Simulation summary

When the H interstitial in Be3ZnTe4 (P3m1) is calculated with the study of a defect (r²SCAN+rVV10, against HSE06's band edges), the defect's formation energy in mid-gap, under the growth that favours it is 1.23 eV. We ran the study of a defect (r²SCAN, against HSE06's band edges) on the H interstitial in Ga2BeSiAs4 (I-4) and found that its defect's formation energy in mid-gap, under the growth that favours it is 2.05 eV.